Computed values

tetragonal MgAu₇Al₂ in I4/mmm, (110) face, t_film = 8.5 Å | GGA-PBEsol | E_vac − E_F: 4.7 eV
rhombohedral Mg₃Au₂Ag₂ in R3̄m, (101̄1) face, t_film = 11.7 Å | TASK | E_vac − E_F: 3.2 eV
tetragonal Mn₃Co₅Ni₂ in P4/mmm, (110) face, t_film = 6.9 Å | BEEF-vdW (remark: not the ground state) | E_vac − E_F: 4.6 eV
tetragonal MgNiN in P4/mmm, (110) face, t_film = 6.6 Å | HSE (remark: doubtful) | E_vac − E_F: 4.0 eV
MnSnSe4 in P2/m, sheet, 2 layers | r²SCAN (remark: doubtful) | E_vac − E_F: 5.9 eV
Y2Ga3Al3 in R-3m, (10-11) surface, 10.4 Å film | HSE | E_vac − E_F: 3.6 eV
tetragonal ScRu₄Sn₆ in I4̄2m, (001) face, t_film = 4.9 Å | HSE | E_vac − E_F: 4.6 eV
tetragonal Sr₂Ag in I4/mcm, (101) face, t_film = 7.9 Å | r2SCAN+SOC | E_vac − E_F: 2.5 eV